Computed values

With r2SCAN, we obtain for TmTl$_{6}$ (Fm$\bar{3}$m, #225) a volume of 29.5 Å³/atom. With r2SCAN, we obtain for Li$_{2}$SiN$_{2}$ (I$\bar{4}$2d, #122) a volume of 9.2 Å³/atom.